DFT results

GeSiN2O (space group #9) by LDA (remark: doubtful) -> hole effective mass m_h* harmonically averaged over directions 4.744 m₀
h-BaTiO3 by PBE -> hole effective mass m_h* harmonically averaged over directions 2.602 m₀